We ran r²SCAN on HSE06 geometries on a substitutional boron impurity neighboring a chromium interstitial defect in diamond cubic Si (#227) (charge 0, spin 5/2, about C3v symmetry, nucleus: Cr with 1 B at 2.25 Å and 9 Si at 2.47 to 2.79 Å, part of the defect and with the most spin) and found that its spin density integrated over the atom's Voronoi cell is 3.588 electrons.